{"compound": "orthorhombic PrRu2B2(111) surface", "space_group": "Fddd, No. 70", "method": "RPBE", "adsorption energy of intact N2 (RPBE) [eV]": -0.87}
{"compound": "cubic MgRu2Sb(110) surface", "space_group": "Fm-3m, No. 225", "method": "RPBE", "adsorption energy of intact N2 (RPBE) [eV]": -0.60}